Calculated properties

formula; symmetry; system; method; remark; result
SiMeCl3 adsorbed on hydroxylated monoclinic ZrO2(-111), with 4.5 bridging OH per nm²; -; 0.75 intact molecules per nm²; rev-vdW-DF2//r2SCAN+rVV10; "not checked against measurements; partly dissociated, with a bond stretched by over 18%; at best metastable, as a reacted form is lower in r2SCAN+rVV10; a bond of the surface opens"; adsorption energy (negative if bound) -1.45 eV
anatase TiO₂ (001) (bulk I41/amd, free-standing slab, 6 cation layers); -; (2×2) cell, 6 HF(ads)/57 Å² on each side; one-shot HSE06 on r2SCAN+rVV10 orbitals and geometries; "not checked against measurements; these methods wrongly put other TiO2 phases below rutile"; "energy relative to the bulk rutile (P42/mnm) phase and free HF at 0 K -415.7 meV per cation; energy of the crystal that it was cut from relative to the bulk rutile (P42/mnm) phase -90.5 meV per cation"
interstitial O in amorphous In-Ga-Zn oxide (In:Ga:Zn = 1:3:6); -; charge 0, as a peroxide ion, with O bonded to Ga at 1.92 Å, Zn at 2.02 Å, and O bonded to Zn at 2.05 Å, Zn at 2.06 Å, In at 2.65 Å; DFT-r2SCAN; a learned potential made the glass; "O-O bond length 1.497 Å; highest harmonic wavenumber of the defect's atoms, with the host held 838 cm-1; mean Bader charge of that O -0.71 e"
gas-phase ligand exchange SiHCl3 + Al(N(CH3)2)3 → SiCl3N(CH3)2 + AlH(N(CH3)2)2; -; -; PW6B95-D3(BJ)//ωB97X-D3(BJ); "not checked against measurements; part of the path wasn't followed, so the barrier may be higher; a far lower saddle may exist"; transition-state enthalpy at 298 K (relative to the separated reactants, singlet path) 6.6 kJ/mol
interstitial hydrogen near the interface between amorphous SiO₂ and amorphous InGaZnO₄ in model 2; -; within amorphous InGaZnO₄, 0.8 Å off interface 2, attached to 1 O in charge state q = +1, to 1 Ga and 1 In in charge state q = -1, electron chemical potential at the VBM of a-InGaZnO₄, H₂ molecules as reference; DFT-r2SCAN; "one site in one model; not checked against measurements"; formation energy (charge +1) -2.49 eV
NO-covered Sc/Si-terminated ScSi(010) (c < a < b setting); -; periodic surface cell of 1.16 square nanometres; rev-vdW-DF2; "not checked against measurements; the surface itself rearranges; at best metastable in rev-vdW-DF2; the program warned about an electronic state; may be far too high, as forms that rebuild the surface were set aside"; mean adsorption energy per adsorbate (negative if bound) (8.6 per nm²) -3.33 eV
amorphous In-Ga-Zn oxide (In:Ga:Zn = 1:1:2); -; "O atom (bonded to 3 In and 1 Zn; 3.07 Å from the defect) at an O vacancy holding one H (charge +1; as H on metal; the missing O was bonded to 1 In and 2 Zn; nearest metals Zn at 1.8 Å, Zn at 1.9 Å, In at 2.8 Å, Zn at 2.8 Å and Zn at 3.3 Å)"; HSE06 on r2SCAN geometries; "such values missed their lab check; a learned potential made the glass; the sign means little, as η is near 1"; quadrupole coupling C_Q of ¹⁷O -2.37 MHz
bare α-Al₂O₃ (0001) substrate; -; "S atom (in SH; bonded to H, and to Al of the surface) of reacted H2S (split into SH (on Al) and H (on O)), areal coverage of 0.73 per square nanometer"; r2SCAN ΔSCF on r2SCAN+rVV10 geometries; "not checked against measurements; other products may be lower"; "core-level S 2p3/2 binding-energy shift (relative to S bonded to 2 H in gaseous H2S) -3.25 eV; initial-state part of the S 2p3/2 shift (relative to S bonded to 2 H in gaseous H2S) -1.64 eV; final-state (screening) part of the S 2p3/2 shift (relative to S bonded to 2 H in gaseous H2S) -1.61 eV"
a-In-Zn-O (cation ratio In:Zn = 2:1); -; "Zn atom (neighbours O at 1.93, 1.94 and 2.02 Å; H at 1.56 Å; nearest metal Zn at 2.75 Å; 1.56 Å from the defect) at an O vacancy holding one H (charge -1; as H on metal; the missing O was bonded to 3 In and 1 Zn; nearest metals In at 1.8 Å, In at 2.0 Å, Zn at 2.1 Å, In at 3.2 Å and In at 3.4 Å)"; HSE06 on r2SCAN geometries; "such values missed their lab check; a learned potential made the glass; it may ionize in a larger cell; metals trap two of the electrons, and in HSE06 such forms are almost never as stable as charge +1; includes a lasting rearrangement of the glass"; "quadrupole coupling C_Q of ⁶⁷Zn 21.8 MHz; field-gradient asymmetry η 0.56"
6-atom Pt nucleus on a Mo(110) substrate; -; unreacted with the surface; r2SCAN+rVV10; this method missed its lab check; energy of the heaped or upright form less the flat-lying form 2.49 eV
ruthenium thermal ALD on the Ru(0001) surface by alternating RuCl₄ and SiH₄ pulses; -; doses: 10 Pa for 2 s then 100 Pa for 10 s, with 5 s purges; a mean-field microkinetic model on r2SCAN+rVV10//rev-vdW-DF2 (worse than guessing on published processes); "this model missed its lab check; some by-products' volatility is assumed; the precursor may be bound too weakly, as this method favours another spin; near this end, the outcome rests on a by-product's vapour pressure, which is very unsure"; highest temperature of the ALD window (scanned from 50 to 400 °C) 400 °C
diamond cubic Si; Fd-3m; interstitial Cl, charge +1, no free-carrier scattering, 1e20 defects/cm³; r2SCAN + T-matrix and Boltzmann transport; "this method missed its lab check on dopants that give free carriers; rough, as an atom is too loosely held to be harmonic"; lattice thermal conductivity at 300 K (with only the defect's force-constant change, as if it had no mass) 108 W/(m K)
4H-silicon carbide; #186; F_C, 4H polytype, charge 0, Cs symmetry, local vibrational mode: the only one, mainly a stretch of Si-F, in a phonon gap; RPBE at r2SCAN's lattice; its lab check passed, but had no case like this; harmonic wavenumber 603 cm-1
GaAs (gallium(III) arsenide); -; Cr_Ga, net spin moment: 2 μB for charge +1, 3 μB for charge 0; DFT-HSE06; "may be a broken-symmetry spin state; such barriers missed their lab check, and real ones can be far lower"; "Marcus capture barrier (electron capture at charge +1) 2.36 eV; classical capture barrier from the configuration-coordinate curves (hole capture at charge 0) 0.01 eV; Marcus capture barrier (hole capture at charge 0) 0.01 eV"
pristine Co(0001); -; "surface Co atom (bonded to 9 Co, and to C and Mo of the adsorbate; level with the adsorbate-free surface's top heavy atom) beside intact adsorbed Mo(CO)6, areal coverage of 1.19 per square nanometer"; r2SCAN+rVV10; at best metastable, as a reacted form is lower; "shortest bond length Co-Co 2.38 Å; longest bond length Co-Co 2.60 Å; bond length Co-C (to the adsorbate) 1.90 Å; bond length Co-Mo (to the adsorbate) 2.62 Å"
wurtzite AlN with Lu on 8.33% of the cation sites; -; (0001) film at 0% biaxial strain, one quasi-random Al44Lu4N48 cell; DFT (LDA); the same calculation in r2SCAN+rVV10 missed its lab check; "optical permittivity perpendicular to c 4.71; optical permittivity along c 4.93"